formula & symmetry & case & theory & distance from V to its nearest atom (at the core) [Å] & Löwdin charge of V (at the core) [e] & distance of its best site from the core's centre [Å] & excess Voronoi volume of its best site in the clean core [%] \\
\hline
elemental ruthenium (Ru) & #194 & substitutional V on the Ru site at a prismatic ⟨a⟩ edge dislocation, Burgers vector 1/3⟨11-20⟩, line along [0001], glide plane (1-100), one defect per 8.5 Å of line & PBEsol & 2.35 & 0.34 & 0.5 & 3.6 \\